compound  space group  system  method  remark  result
Ba₂IrO₆Zn  Fm3̄m  at 12 GPa  PBEsol+SOC  not the ground state  density of electronic states g(E) within roughly 0.2 eV on either side of the Fermi level 0.625 states/eV per atom; highest spin magnetic moment among all atomic sites 0.000 μ_B
NiAs-type ScTe  P6<sub>3</sub>/mmc, #194  under biaxial strain of +2% in the (11-20) plane, other dimensions fixed  r²SCAN  -  density of electronic states g(E) within roughly 0.2 eV on either side of the Fermi level 0.822 states/eV per atom; mean Fermi speed 2.880 10⁵ m/s; E(ε) − E(0) 10.16 meV/atom; average in-plane stress (tensile positive) 3.016 GPa
Ag<sub>2</sub>BC<sub>2</sub>  I4/mmm, #139  at the lattice parameters of Mg<sub>2</sub>BC<sub>2</sub>  PBEsol  -  density of electronic states g(E) within roughly 0.2 eV on either side of the Fermi level 0.561 states/eV per atom
Cu<sub>2</sub>Si  Immm, #71  -  LDA  -  density of electronic states g(E) within roughly 0.2 eV on either side of the Fermi level 0.254 states/eV per atom; mean Fermi speed 8.911 10⁵ m/s; E − E(P-62m) -11.92 meV/atom